Formula  Symmetry  Theory  Result
intermetallic NiPdCuAu  I-4m2  r²SCAN+SOC  μ_orb of Ni (spins ∥ [0.18 0 1]) 0.069 Bohr magnetons; μ_orb of Pd (spins ∥ [0.18 0 1]) 0.011 Bohr magnetons; μ_orb of Au (spins ∥ [0.18 0 1]) 0.016 Bohr magnetons
MgAl2Te3Se  P1  r²SCAN+rVV10  one-dimensional r.m.s. amplitude of vibration of magnesium atoms at 298 K 0.130 angstrom; one-dimensional r.m.s. amplitude of vibration of aluminum atoms at 298 K 0.114 angstrom; one-dimensional r.m.s. amplitude of vibration of tellurium atoms at 298 K 0.116 angstrom; one-dimensional r.m.s. amplitude of vibration of selenium atoms at 298 K 0.116 angstrom
intermetallic NbFeRh6  P4/mmm  r²SCAN+SOC  iron orbital moment m_orb for S ∥ c 0.059 Bohr magnetons; Nb orbital moment for magnetization along the a axis 0.001 Bohr magnetons; Fe orbital moment for magnetization along the a axis 0.057 Bohr magnetons
intermetallic RhPt2Al3  P4/mmm  r²SCAN  platinum electric field gradient (Vzz) 4.96 ×10²¹ V/m²; electric field gradient asymmetry η at the platinum nucleus 0.00